Task: estimate the r²SCAN result for the scandium zinc germanide ScZn₁₁Ge [#12].
Answer: bulk resistivity times mean free path along the axis where the product is largest 18.0 ×10⁻¹⁶ Ω m²

Task: estimate the r²SCAN result for Y10Sn3Sb3 [P-62m].
Answer: calculated band gap including spin-orbit coupling 0.00 eV